HISS run on N_O defect in a-In-Ga-Zn-O with a cation ratio of In:Ga:Zn = 3:1:1, on O site, pre-defect bond distances 1.87 Å to Ga and 2.18/2.25/2.30 Å to In (remark: a learned potential made the glass; not checked against measurements, and a related check on crystals missed; a single hole may be bound too weakly; one site in one model) finished: (+1/0) charge transition level below the CBM = 1.43 eV, (0/−1) charge transition level below the CBM = 1.36 eV, (+1/0) charge transition level above the VBM = 1.69 eV, (0/−1) charge transition level above the VBM = 1.76 eV